Simulation summary

According to collision-limit rate theory on r2SCAN-D4//ωB97X-D3(BJ), the bimolecular gas-phase exchange WH3(O)Cl + AlH3 → WH4(O) + AlH2Cl (remark: not checked against measurements; no saddle was found, and the real rate may be far lower; the pair may be trapped as a complex) has a log10 k∞ at 100 °C (upper limit, k∞ in cm³ molecule⁻¹ s⁻¹) of -13.5, a log10 k∞ at 200 °C (upper limit, k∞ in cm³ molecule⁻¹ s⁻¹) of -12.4, a log10 k∞ at 300 °C (upper limit, k∞ in cm³ molecule⁻¹ s⁻¹) of -11.7 and a log10 k∞ at 400 °C (upper limit, k∞ in cm³ molecule⁻¹ s⁻¹) of -11.2.